DFT results

- Cu2BeGeSe4 (I-4), bands: hse06, direction: fastest, kelvin: 300, field: 100, length: 50: ensemble Monte Carlo (on r²SCAN's valleys corrected by HSE06) MC-simulated electron mobility μ_n along the applied field 460 cm² V⁻¹ s⁻¹
- orthorhombic SrSnO2 (Pmmn): ensemble Monte Carlo (on r²SCAN's valleys corrected by HSE06) (remark: with the atoms held under strain) MC-simulated electron mobility μ_n along the applied field 69 cm² V⁻¹ s⁻¹, electron ⟨E⟩ at 300 kV/cm 0.075 eV, electron ⟨v⟩ over the first 50 nm travelled at F = 300 kV/cm 1.177 10⁷ cm/s, v_drift (electrons, F = 300 kV/cm) 1.20 10⁷ cm/s
- ScInTe3 (Cmc21): ensemble Monte Carlo (on r²SCAN's valleys corrected by HSE06) (remark: with couplings borrowed from higher states) MC-simulated electron mobility μ_n along the applied field 230 cm² V⁻¹ s⁻¹
- HfSnO4 (P2/c), bands: hse06, direction: fastest, kelvin: 300, field: 300, length: 50: ensemble Monte Carlo (on r²SCAN's valleys corrected by HSE06) MC-simulated electron mobility μ_n along the applied field 150 cm² V⁻¹ s⁻¹
- tetragonal ordered Mg0.5Cd0.25Zn0.25O (I-42m): ensemble Monte Carlo (on r²SCAN's valleys corrected by HSE06) MC-simulated electron mobility μ_n along the applied field 340 cm² V⁻¹ s⁻¹, electron ⟨E⟩ at 300 kV/cm 0.428 eV, electron ⟨v⟩ over the first 50 nm travelled at F = 300 kV/cm 2.16 10⁷ cm/s, v_drift (electrons, F = 300 kV/cm) 2.39 10⁷ cm/s
- trigonal AlGeTe3 (P-31m), bands: r2scan, direction: fastest, kelvin: 300, field: 100, length: 50: Monte Carlo on r²SCAN's valleys MC-simulated electron mobility μ_n along the applied field 160 cm² V⁻¹ s⁻¹